ωB97X-D3(BJ) predicts that gaseous TaF5(CO)⁺ (doublet, rearranged, cation of: carbonylpentafluorotantalum) has a Hirshfeld charge on the Ta atom of 1.20 e, a least positive Hirshfeld charge on one F atom of -0.13 e, a most positive Hirshfeld charge on one F atom of 0.08 e, a Hirshfeld spin population on the Ta atom of 0.01, a lowest Hirshfeld spin population on one F atom of 0.00 and a highest Hirshfeld spin population on one F atom of 0.14.
DFT (PBEsol) predicts that polar orthorhombic (Pca21) ZrO2 with Gd on 6.25% of the cation sites, Ce on 3.12% of the cation sites and compensating vacancies on 1.56% of the O sites (stress-free, one quasi-random Zr29Gd2CeO63 cell, uniform polarization reversal with oxygen crossing the cation planes, through Pbcm) (remark: not checked against measurements) has a switching barrier of 133.1 meV per formula unit, an energy of the reversed state relative to the start, with the dopants left in place of 15.5 meV per formula unit and a spontaneous polarization (half the charge switched along c) of 68.2 μC/cm².
optB88-vdW//rev-vdW-DF2 gives the formation of CH3C(CH2)CH3* and an adsorbed nitrogen atom from CH3C(CH2)(CH3)N* on nitrogen-terminated ε-TaN(10-11) (remark: the same calculation in rev-vdW-DF2 missed its lab check) an activation barrier from the adsorbed reactant of 0.66 eV.
r2SCAN + a wind-force scattering model predicts that the exchange of a host Au atom with a neighboring Au vacancy in AuAl intermetallic (No. 11) (hop of 3.1 Å on the Au sublattice from Wyckoff position 2e (closest atom Al, 2.61 Å) to 2e (closest atom Al, 2.59 Å), Δr = (-0.12, 0, -0.48) in reduced coordinates of the β = 92° cell) (remark: this method missed its lab check) has an electron-wind coefficient K, the wind's effective charge times the resistivity (negative if pushed along the electron flow) (current along the jump) of -50 μΩ cm.
DD-r2SCAN gives a vacancy of O next to a vacancy of Zn in InGaZnO4 (P2/m) (with its cations ordered, on the O site with 2 Ga + 2 Zn neighbours at a mean 1.99 Å, net spin 0 μB at charge +2 and 1 μB at charge +1, in a metastable form at charge +2) (remark: may be a broken-symmetry spin state; one charge is never the lowest (negative U); such values missed their lab check) a relaxation energy (charge +2, from the geometry of charge +1) of 1.19 eV and a relaxation energy (charge +1, from the geometry of charge +2) of 1.26 eV.
DD-r2SCAN predicts that a Si dopant on an Al site in w-AlN (μ_tot(q = 0) = 1 μB, μ_tot(q = -1) = 0 μB) (remark: one charge is never the lowest (negative U); a lower electronic state was found; such values missed their lab check) has a vertical photoionization energy (electron release from charge -1) of 2.63 eV and a vertical emission energy if radiative (hole capture at charge -1) of 4.02 eV.
rev-vdW-DF2 gives SiClN(CH3)2_ad → SiN(CH3)2_ad + Cl_ad on PtSi (011) (Si-terminated, axes b < a < c) (remark: this method missed its lab check) an activation barrier from the adsorbed reactant of 0.77 eV.
transition-state theory on HSE06-D3(BJ)//r2SCAN+rVV10 predicts that the reaction Mo(CO)6 → Mo(CO)5* + CO at a full inhibitor layer of benzotriazole (bound by benzotriazole + OH* → C6H4N3* + H2O; 3.6 per nm²), less one molecule per cell, on amorphous Al2O3 with 7.2 OH per nm² (1.11 nm² cell, gas at 10 Pa) (remark: not checked against measurements; one patch of a glass that a learned potential made; the slab has a lower form; with estimated vibrations) has a log10 of the net rate per site in s⁻¹, ignoring competing reactions (150 °C) of -10.1, a log10 of the net rate per site in s⁻¹, ignoring competing reactions (250 °C) of -8.3 and a log10 of the net rate per site in s⁻¹, ignoring competing reactions (350 °C) of -7.1.
ωB97M-V/SMD//B3LYP-D4 predicts that the intermediate in the aqueous cleavage of the Si-H bond of Si(SiH3)3-H (a cluster model of silicon) by NH2O⁻ (3 further explicit waters, etchant at 1 mol/L, associative path; at this point: adduct) has a Si-H Wiberg bond order (bond to the leaving group) of 0.88, an intrinsic atomic orbital charge on the central Si of 0.32 e, an intrinsic atomic orbital charge on the leaving H of -0.16 e and a Si-O Wiberg bond order (new bond) of 0.35.
HSE06-D3(BJ)//r2SCAN+rVV10 gives the etch step SOCl2(g) → Cl (on 3 Mo) + SOCl (near the surface, with no covalent bond to it) (SOCl2 breaking its S-Cl bond) on monolayer MoS2, with one top S in 16 missing (1.40 nm² supercell) (remark: not checked against measurements) an adsorption energy before reaction (negative if bound) of -0.56 eV.
r2SCAN meta-GGA predicts that an O atom (bonded to 1 Ga and 3 Zn; 3.05 Å from the defect) at an O vacancy holding one H (charge +1; as H on metal; the missing O was bonded to 1 In and 2 Zn; nearest metals Zn at 1.9 Å, In at 2.1 Å, Zn at 2.4 Å, Zn at 3.0 Å and Zn at 3.0 Å) in amorphous In-Ga-Zn oxide (In:Ga:Zn = 1:3:6) (remark: such values missed their lab check; a learned potential made the glass) has a quadrupole coupling C_Q of ¹⁷O of -0.59 MHz and a field-gradient asymmetry η of 0.65.
r2SCAN on r2SCAN+rVV10 geometries predicts that an N atom (bonded to 2 C and Si, and to Si of the surface) of intact adsorbed SiH2(NMe2)2 on bare NiSi (010) substrate (Pnma axes, b < a, c) (areal coverage of 0.89 per square nanometer) (remark: the thin slab distorts; the surface is metastable, as it has a lower form) has a Bader charge of N (ground state) of -1.61 e, a Bader charge of N (with the core hole, counting its charge) of -1.40 e and an adsorbate's gain of Bader electrons with the core hole (which overstates the charge transfer) of 0.51.
r2SCAN ΔSCF predicts that a Zr atom (bonded to 7 O at 2.09 to 2.39 Å; 2.3 Å from the defect's centre; 3.1 Å into the monoclinic ZrO2(010) from the electrode's outer plane) at an O vacancy (2.0 Å into the monoclinic ZrO2(010) from the electrode's outer plane) in a stack of monoclinic ZrO2(010) sandwiched between TiN(001) electrodes with an excess of 5.5 O atoms/nm² (remark: atoms' shifts narrowly missed their lab check; one small model of the interface; includes a wider rearrangement of the stack; atoms move off their sites; the defect has rebonded away from its first site; without the defect, a final state screened by an electron from the metal, up to 1 eV under the poorly screened one; a final state screened by an electron from the metal, up to 1 eV under the poorly screened one) has a core-level Zr 3d binding-energy shift (relative to the same atom without the defect) of 0.16 eV.
DD-RSH-CAM gives a H dopant on an As site in zinc-blende AlAs (No. 216) a transition level above valence band (+2/0) of 0.96 eV and a transition level below conduction band (+2/0) of 1.28 eV.
r2SCAN+rVV10//rev-vdW-DF2 gives CH3C(CH2)(O)C(CH)CH2* dissociation to CH3C(CH)(O)C(CH)CH2* + H* at the (10-11) surface of ruthenium (remark: the same calculation in rev-vdW-DF2 missed its lab check) an activation barrier from the adsorbed reactant of 0.67 eV.
PBEsol on r2SCAN geometries gives vacancy-assisted Nb migration in Al3Sc intermetallic (No. 221) (substitutional on the Al site, paired with an Al vacancy, chemical potentials limited by the elemental phases or spontaneous vacancy formation, competing compounds neglected) (remark: the same calculation in r2SCAN missed its lab check; sensitive to the numerical settings; diffusion in real samples may be far faster) an activation energy of diffusion with equilibrium vacancies (Al-rich) of 2.75 eV and an activation energy of diffusion with equilibrium vacancies (Sc-rich) of 2.12 eV.
r2SCAN meta-GGA gives a Nb dopant on a Zr site in monoclinic ZrO2 (No. 14) (in the q = +1 charge state) a Bader charge of Zr (mean over 2 atoms 3.4 Å from the defect's centre) of 2.67 e, a Bader charge of Zr (mean over 3 atoms 3.5 Å from the defect's centre) of 2.66 e, a Bader charge of Zr (one atom 3.6 Å from the defect's centre) of 2.67 e, a Bader charge of O (one atom 3.7 Å from the defect's centre) of -1.30 e and a Bader charge of Zr (mean over 2 atoms 3.9 Å from the defect's centre) of 2.67 e.
RPBE gives the Br2 adsorption complex on clean Ir(111) (coverage 0.98 per nm², reacted: split into 2 × Br (on Ir), 1 Br-Br bond opened) a shortest bond from adsorbate Br to surface Ir of 2.64 Å.
ωB97M-V//ωB97X-D3(BJ) gives gaseous Rh(CO)(NMe3) (name: carbonyl(trimethylamine)rhodium) (remark: not checked against measurements) an adiabatic electron affinity of 0.48 eV.
a collision-limit estimate on ωB97M(2)//PBE0-D3(BJ) gives the gas-phase reaction TeMe(hmds) → TeMe + hmds (hmds: bis(trimethylsilyl)amido) (remark: not checked against measurements; spin-orbit coupling is treated only roughly) a log10 of an upper bound on the high-pressure rate constant in s⁻¹ (200 °C) of -7.6, a log10 of an upper bound on the high-pressure rate constant in s⁻¹ (300 °C) of -2.9 and a log10 of an upper bound on the high-pressure rate constant in s⁻¹ (400 °C) of 0.5.
ωB97M-V/SMD//B3LYP-D4 predicts that the second intermediate in the aqueous cleavage of the Ge-N bond of Ge(OH)3-NHGe(OH)3 (a cluster model of the oxidised surface of a nitride of Ge) by F⁻ (3 further explicit waters, etchant at 1 mol/L, associative path; at this point: adduct) has a Ge-N Wiberg bond order (bond to the leaving group) of 0.47, an intrinsic atomic orbital charge on the central Ge of 1.74 e, an intrinsic atomic orbital charge on the leaving N of -0.90 e and a Ge-F Wiberg bond order (new bond) of 0.49.
PBEsol + Kubo-Greenwood predicts that nickel atoms randomly occupying aluminum lattice sites in NiAl intermetallic (No. 221) (Al-site fraction 12%, overall site fraction 6.1/100, no phonons, direction-averaged) (remark: not checked against measurements) has a residual resistivity of 18.4 μΩ cm and a residual resistivity per defect concentration of 3.0 μΩ cm per % of sites.
rev-vdW-DF2 on r2SCAN+rVV10 geometries gives the reaction Si-O + HCl → Si-Cl + H-O of one molecule with one Si-O bond in non-crystalline silicon oxycarbide containing 9 atom % C but no H (simulation cell Si42C10O64) (averaged over 3 representative bonds) (remark: barely checked against measurements; the glass is a bond-switching model; probably about 0.2 eV too low, to judge by coupled cluster on molecules; at some sites the attacked bond doesn't fully break) a transition-state energy (relative to the free gas and the empty glass) of 1.72 eV and an activation barrier (from the molecule's lowest state beside the bond) of 1.68 eV.
scalar-relativistic r2SCAN gives a pair of neutral N and Au atoms in vacuum (lowest state found, V(r)/(Z_1Z_2e²/4πε_0r)) (remark: not checked against measurements) a screening function (0.5 Å apart) of 0.0538, a screening function (0.6 Å apart) of 0.0355, a screening function (0.7 Å apart) of 0.0232, a screening function (0.8 Å apart) of 0.0153, a screening function (0.9 Å apart) of 0.0101 and a screening function (1 Å apart) of 0.00659.
DFT-LDA predicts that Mg-V co-doped wurtzite AlN with 4.17% Mg and 2.08% V on the cation sites (zero stress, single Al45Mg2VN48 SQS, homogeneous polarization switching via the nonpolar h-BN-like phase) (remark: the same calculation in r2SCAN+rVV10 missed its lab check; real films switch at far lower fields) has an intrinsic coercive field from the path's steepest slope (forward) of 24.7 MV/cm and an intrinsic coercive field from the path's steepest slope (backward) of 24.6 MV/cm.
scalar-relativistic r2SCAN predicts that a pair of neutral Na and Ru atoms in vacuum (lowest-energy electronic state found) has an energy of the next electron configuration found above the lowest (1.1 Å apart) of 0.95 eV, an energy of the next electron configuration found above the lowest (1.2 Å apart) of 0.03 eV, an energy of the next electron configuration found above the lowest (1.3 Å apart) of 0.62 eV, an energy of the next electron configuration found above the lowest (1.5 Å apart) of 0.89 eV, an energy of the next electron configuration found above the lowest (1.6 Å apart) of 0.28 eV and an energy of the next electron configuration found above the lowest (1.8 Å apart) of 0.29 eV.
r2SCAN+rVV10 gives (111)-oriented polar orthorhombic Hf0.5Zr0.5O2 (space group Pca2_1) between short-circuited nitrogen-terminated WN(0001) electrodes (thickness = 6 cation planes, ordered alloy configuration, misfit strain applied to the NiAs-type WN electrodes, abrupt interfaces and a single domain assumed, polarization w.r.t. nonpolar cubic fluorite) (remark: not checked against measurements) a mean out-of-plane polar cation-anion offset in the bulk of 0.17 Å.
HSE06 on r2SCAN geometries gives an H atom (of a hydroxyl; nearest O at 0.969 and 1.99 Å; its O has Ga at 1.96 Å (which has 5 O), Ga at 1.98 Å (5 O)) at interstitial H (charge -1; as a hydroxyl; nearest metals Ga at 2.3 Å, Ga at 2.4 Å, Ga at 2.4 Å, Ga at 2.9 Å and Ga at 3.0 Å) in amorphous oxide of Ga and Zn in the atomic ratio 5:1 (remark: such values missed their lab check, which had only other elements; a learned potential made the glass; metals trap two of the electrons, and in HSE06 such forms are almost never as stable as charge +1) a quadrupole coupling C_Q of ²H of 0.282 MHz and a field-gradient asymmetry η of 0.04.
r2SCAN on r2SCAN+rVV10 geometries gives the reaction P-O + H2O → P-OH + H-O of one molecule with one P-O bond in Si28B6P4O75 model of BPSG with three B and two P for every 14 Si (averaged over 3 representative bonds) (remark: barely checked against measurements; the glass is a bond-switching model; probably about 0.2 eV too low, to judge by coupled cluster on molecules; the H passes by way of another atom; at some sites a higher saddle may lie on the way) a transition-state energy (relative to the free gas and the empty glass) of 1.37 eV.
binary-encounter-Bethe (BEB) theory on Hartree-Fock orbitals with an ωB97M-V threshold predicts that gaseous Fe(CO)3(NCMe) (name: (acetonitrile)tricarbonyliron) (remark: not checked against measurements; Hartree-Fock's electronic state may differ from DFT's) has a peak total electron-impact ionization cross section of 16.7 Å² and an electron energy at the peak of the ionization cross section of 96 eV.
rev-vdW-DF2//r2SCAN+rVV10 predicts that the reaction O-Hf(NEtMe)3* + H2Se → O-Hf(NEtMe)2(SeH)* + HNEtMe (co-reactant's ligand exchange; following O-H* + Hf(NEtMe)4 → O-Hf(NEtMe)3* + HNEtMe; the grafted Hf is bonded to one O and one OH of the surface) on hydroxylated α-cristobalite SiO2(101) with 4.9 single silanols per nm² (surface cell area 1.63 nm²) (remark: not checked against measurements; other bonds change too) has a reaction energy (from the separated reactants to the separated products) of -1.08 eV and a reaction energy (from the separated reactants to the adsorbed products, before desorption) of -0.49 eV.
HSE06 hybrid DFT predicts that a B dopant on a Si site in 4H-SiC (No. 186) (4H polytype, charge 0, spin 1/2, on the hexagonal site of Si, about Cs symmetry, nucleus: C with 4 Si at 1.88 to 1.89 Å, 2.96 Å from the atom with the most spin) has a principal ¹³C hyperfine value (smallest in size) of 6.96 MHz, a principal ¹³C hyperfine value (middle in size) of 7.24 MHz, a principal ¹³C hyperfine value (largest in size) of 20.4 MHz and a core-polarization part of the isotropic ¹³C hyperfine coupling of -4.63 MHz.